Computed values

rhombohedral Sb2Te3, F dopant on a Te site, on the 3a site with 6 Sb neighbours at a mean 3.16 Å; DD-RSH-CAM; distance from the F atom to its nearest neighbour, Sb (charge +1) 2.23 Å; displacement of the F atom from the lattice site (charge +1) 1.21 Å; distance from the F atom to its nearest neighbour, Sb (charge -1) 2.26 Å; displacement of the F atom from the lattice site (charge -1) 1.31 Å